crystal & symmetry & case & method & remark & result \\
\hline
praseodymium tantalum nitride PrTa2N4 & Cmcm & V_N^{0} defect & r²SCAN & 4f moments left out & total magnetic moment difference (cell with one vacancy minus perfect cell) 0.00 μB \\
rubidium platinocyanide(101) slab & Imma & - & r²SCAN+rVV10 & - & surface energy σ 0.22 J/m^2 \\
calcium lead magnesium oxide Ca7PbMg24O32 & Fmmm & - & r²SCAN0 & - & calculated Eg 5.07 eV \\
Nd2BiO & P4/nmm & - & r²SCAN & - & theoretical density 8.53 g/cm3; E_hull (compound itself excluded from the hull) 17 meV atom⁻¹; density of states at the Fermi energy 0.41 per eV per atom \\